First-principles data

| crystal | system | method | remark | net growth per cycle (GPC) of Mo at 300 °C [atoms/nm²] |
|---|---|---|---|---|
| thermal-mode ALD Mo on Mo(110) (precursor: Mo(C$_{6}$H$_{6}$)(CO)$_{3}$, co-reactant: CH$_{3}$CH$_{2}$OH) | doses: 10 Pa for 2 s then 100 Pa for 10 s, with 5 s purges | a mean-field microkinetic model on RPBE//rev-vdW-DF2 (worse than guessing on published processes) | this model missed its lab check; the model has no sink for the precursor's carbon, so any that stays limits growth; self-limited growth, with solid C favoured; the precursor alone deposits more if its residues can form a compound; growth that counts as self-limited may still rise with the dose | 2.1 |